DFT results

Within r²SCAN+rVV10, amorphous Si₀.₄₆₄C₀.₅₃₆:H (16 at.% H, 2.617 g/cc) (remark: a learned potential made the glass) is found to have a Young's modulus (Y) of 254.184 GPa, a bond length averaged over all bonds of 1.898 Å, a ΔE_form of 0.094 eV atom⁻¹ and a pressure of -4.109 GPa.
Within r2SCAN, amorphous Ti62N26Zn12 (remark: a learned potential made the glass; some cells are partly ordered; this method failed its lab check) is found to have a total thermal conductivity κ_tot at room temperature of 3.78 W/m-K, an electronic contribution to the thermal conductivity at room temperature of 3.08 W/m-K and a phonon contribution to the thermal conductivity at room temperature of 0.69 W/m-K.
Within HSE06, Na on the Hf site in amorphous HfO (atomic ratio Hf:O = 33.3:66.7) (⟨…⟩ over sites) (remark: this method failed its lab check; a learned potential made the glass) is found to have an ε(−/2−) − Ev of 2.10 eV, an Ec − ε(−/2−) of 3.52 eV, an ε(2−/3−) − Ev of 1.36 eV, an Ec − ε(2−/3−) of 4.26 eV, an ε(−/3−) − Ev of 1.73 eV and an Ec − ε(−/3−) of 3.89 eV.
amorphous ZrSrHfOx (Zr:Sr:Hf = 71:20:9) was studied in r²SCAN with HSE06's shift (remark: a learned potential made the glass), where its calculated optical band gap Eg from the Tauc plot equals 5.297 eV and its n at 633 nm equals 2.066.
amorphous SnInAlOx (Sn:In:Al = 49:31:20) was studied in r²SCAN+rVV10 (remark: a learned potential made the glass), where its average Born effective charge of Al equals 2.91 e, its average Born effective charge of In equals 3.33 e, its average Born effective charge of O equals -2.06 e and its average Born effective charge of Sn equals 4.02 e.
amorphous NbLaOx (Nb:La = 57:43) was studied in r²SCAN+rVV10 (remark: a learned potential made the glass), where its density equals 5.29 g cm⁻³.
amorphous Si-Mg-O-N (cation ratio Si:Mg = 82:18, N/(N+O) = 0.15) was studied in r²SCAN+rVV10 (remark: a learned potential made the glass; the cells have voids; this method failed its lab check; its conductivities tend to be low), where its κAF(600 K) equals 1.21 W/m-K.
Within r²SCAN with HSE06's shift, amorphous SnInAlOx (Sn:In:Al = 62:21:17) (remark: a learned potential made the glass) is found to have a n at 633 nm of 2.046.